First-principles data

A Ga atom (bonded to 4 O; 2.84 Å from the defect) at an O vacancy (charge 0; the missing O was bonded to 1 In, 1 Ga and 1 Zn; nearest metals Ga at 1.5 Å, Zn at 1.7 Å, In at 2.1 Å, Ga at 2.8 Å and Ga at 3.3 Å) in amorphous InGaZnO4 of low density (5.53 g/cm³) was studied in HSE06 on r2SCAN geometries (remark: such values missed their lab check; a learned potential made the glass), where its ⁷¹Ga quadrupolar coupling constant C_Q equals 15.6 MHz.